Calculated properties

Mg2Cd2TeS3 [Pmc21] by r²SCAN+rVV10 → density 3.99 g/cc, energy above the convex hull of competing phases 63 meV/atom, cohesive energy per atom 3.37 eV/atom
α-Cs₂CdI₄ [P2₁/m, No. 11] by r²SCAN+rVV10 → density 4.43 g/cc, energy above the convex hull of competing phases -5 meV/atom, cohesive energy per atom 2.59 eV/atom
ordered Mg₀.₂₅Zn₀.₇₅Te [P4̄m2, No. 115] by r2SCAN → density 5.09 g/cc, energy above the convex hull of competing phases 12 meV/atom, cohesive energy per atom 2.58 eV/atom
Ta₂Ni₂Os [I4/mmm, No. 139] by PBE → density 15.45 g/cc, energy above the convex hull of competing phases 9 meV/atom, cohesive energy per atom 7.17 eV/atom, N(E_F) 0.60 per eV per atom
Mn₄Fe₄Co₇Si₅ [R3m, No. 160] by r2SCAN → density 7.56 g/cc, energy above the convex hull of competing phases 26 meV/atom, cohesive energy per atom 4.79 eV/atom, N(E_F) 0.38 per eV per atom
Rb5Sc3Mo2S10 [C2/m] by r2SCAN → density 3.76 g/cc, energy above the convex hull of competing phases 57 meV/atom, cohesive energy per atom 4.41 eV/atom
Be₄In₃Al₅S₁₆ [Pm, No. 6] by r2SCAN → density 3.37 g/cc, energy above the convex hull of competing phases 24 meV/atom, cohesive energy per atom 4.22 eV/atom
TbAsO₄ [I4₁/a, No. 88] by PBE → density 6.80 g/cc, energy above the convex hull of competing phases 26 meV/atom